Calculated properties

With GAM, we obtain for a neutral missing Sc atom (V_Sc) (14-fold site) in intermetallic Sc3Pd4Ag in #166 (periodic cell with 32 atoms) a density of states within about 0.4 eV of the Fermi level of 0.642 states/eV per atom.